Calculations on an O atom (bonded to 3 In and 1 Ga; 3.97 Å from the defect) at an O vacancy (charge 0; the missing O was bonded to 3 In and 1 Ga; nearest metals In at 2.0 Å, Ga at 2.0 Å, In at 2.2 Å, In at 2.5 Å and Zn at 3.5 Å) in InGaZnO4 (amorphous, low density, 4.75 g/cm³) with HSE06 on r2SCAN geometries (remark: such values missed their lab check; a learned potential made the glass) yield a ¹⁷O quadrupolar coupling constant C_Q of 1.97 MHz.

Calculations on substitutional Si on the Al sublattice at the Σ9 (221)/[1-10] STGB in CsCl-type NiAl (areal solute density 1/0.74 nm⁻²) with r²SCAN (remark: not checked against measurements) yield an impurity segregation energy at the most favourable site with respect to a substitutional lattice site in bulk NiAl (negative = exothermic) of -0.42 eV.